According to HSE, beryllium phosphorus nitride (BeP2N4) (I-42d) has a calculated band gap of 5.08 eV. At the r²SCAN level, the gallium iridium oxide Ga2IrO6 (P21212) shows an energy of formation of -1.37 eV per atom.